Computed values

Formula & System & Method & Mean bond length from Ru to the ligand's alcohol O [Å] & Ru–N(ligand amine) distance (mean) [Å] & Average Ru–O$_w$ bond distance [Å] & Total number of HBs donated to the outer solvating waters & Count of accepted hydrogen bonds from outer-sphere water \\
\hline
aqueous [Ru(C2H6NO)(H2O)4]²⁺ & octahedral, doublet, ligand bound by 1 alcohol O and 1 amine N; ligand, in any protonation state: ethanolamine & B3LYP-D4/C-PCM with 12 explicit outer waters & 1.946 & 2.086 & 2.097 & 9 & 2 \\